Within GGA-PBEsol, InNbO4 [P2/c] is found to have a calculated VBM–CBM gap of 3.23 eV.